Calculated properties

MACE-MPA-0 (machine-learned potential) gives tin dioxide (P3221) (in the TiO2 lattice) a bulk modulus of 6 GPa. Experimentally, unstrained SnO2 (P42/mnm) has a bulk modulus of 212.3 GPa (adiabatic).
r²SCAN predicts that ZrRuSi (P-62m) (-3% (0001) biaxial strain) has a density of states within about 0.2 eV of the Fermi level of 0.446 states/eV per atom.
GGA-PBEsol gives yttrium chloride (P63/m) (-1.6% [0001] uniaxial strain) a mean electron effective mass of 1.20 electron masses.
GGA-PBEsol gives LaPrCl6 (P-6) (+1.6% biaxial strain in the (0001) plane) a net magnetic moment of 0.2 μB per atom.
GGA-PBE predicts that tetragonal La2CoO4 (I4/mmm) (remark: doubtful: it includes the strain energy of another functional's geometry) has a formation energy of -2.7 eV per atom.
PET-MAD-S 1.6 (machine-learned potential) gives GeGa2Te4 (R-3m) a lowest optical phonon at the zone centre (negative if imaginary) of -36.13 cm⁻¹.
GGA-PBE gives YFe2NiZn2 (P6/mmm) a formation energy of -0.1 eV per atom.
PET-OMat-S (machine-learned potential) predicts that In3NPAs (P3m1) has an elastic constant C44 of 24.98 GPa.